Calculated properties

Fe2Co (R32, No. 155), -0.75% isotropic strain within the (0001) plane; LDA; density of states N(E) averaged over approximately EF ± 0.2 eV: 1.382 states/eV per atom
Ti3FeSi4 (R3); GGA-PBE; density of states N(E) averaged over approximately EF ± 0.2 eV: 0.665 states/eV per atom; degree of spin polarisation around EF: 3.05 %; maximum local spin moment: 0.966 Bohr magnetons
WMo (Cmmm, No. 65); GGA-PBEsol; density of states N(E) averaged over approximately EF ± 0.2 eV: 0.536 states/eV per atom; Fermi-surface average of vF: 7.743 10⁵ m/s
HfNbGe4 (F222); SCAN; density of states N(E) averaged over approximately EF ± 0.2 eV: 0.309 states/eV per atom
In2NAs (P3m1, No. 156), +1% isotropic strain within the (0001) plane; GGA-PBE; density of states N(E) averaged over approximately EF ± 0.2 eV: 0.197 states/eV per atom; Fermi-surface average of vF: 3.471 10⁵ m/s; E_strained − E_unstrained: 1.488 meV per atom; ⟨σ∥⟩ (tension positive): 1.152 GPa
NiAuSi4 (P4/mmm, No. 123), pressurized to 1.5 GPa; GGA-PBEsol (remark: doubtful); density of states N(E) averaged over approximately EF ± 0.2 eV: 0.373 states/eV per atom
ZrPdSe4 (P2/m), -2.4% uniaxial strain along [001]; LDA; density of states N(E) averaged over approximately EF ± 0.2 eV: 0.335 states/eV per atom; E_strained − E_unstrained: 2.399 meV per atom; axial stress under uniaxial loading (tensile positive): -1.378 GPa
HfTaC2 (R-3m, No. 166); r²SCAN; density of states N(E) averaged over approximately EF ± 0.2 eV: 0.213 states/eV per atom
RuNi3Ge3Si (Pm, No. 6); r2SCAN+rVV10; density of states N(E) averaged over approximately EF ± 0.2 eV: 0.235 states/eV per atom
RuPdNi2Ge4 (Pm, No. 6); GGA-PBE; density of states N(E) averaged over approximately EF ± 0.2 eV: 0.348 states/eV per atom
Si5C3Ge2 (R3m, No. 160), +1% isotropic strain within the (0001) plane; GGA-PBE; density of states N(E) averaged over approximately EF ± 0.2 eV: 0.215 states/eV per atom; ⟨σ∥⟩ (tension positive): 2.510 GPa
Sn4C3Ge (P3m1, No. 156); r2SCAN+rVV10; density of states N(E) averaged over approximately EF ± 0.2 eV: 0.205 states/eV per atom
TiNiAl2 (Fm-3m), at 4.5 GPa; RPBE; density of states N(E) averaged over approximately EF ± 0.2 eV: 0.981 states/eV per atom; Fermi-surface average of vF: 2.387 10⁵ m/s; degree of spin polarisation around EF: 22.26 %
CaTaO3 (Pm-3m); GGA-PBEsol; density of states N(E) averaged over approximately EF ± 0.2 eV: 0.227 states/eV per atom
PtRu3 (R-3m), on the lattice of PtNi3; GGA-PBEsol; density of states N(E) averaged over approximately EF ± 0.2 eV: 0.839 states/eV per atom; Fermi-surface average of vF: 6.172 10⁵ m/s
HfSnSe4 (Cmmm, No. 65); LDA; density of states N(E) averaged over approximately EF ± 0.2 eV: 0.238 states/eV per atom